trigonal NO2Ti6 in P-31m by r²SCAN => average volume per atom 12.1 Å³/atom
orthorhombic AlGa3P2Sb2 in Pmm2 by GAM => arithmetic mean of the Voigt and Reuss shear moduli 38.92 GPa, Young's modulus (Voigt–Reuss–Hill average) 94.53 GPa, isotropic Poisson ratio (VRH) 0.214, Vickers hardness (empirical model) 5.876 GPa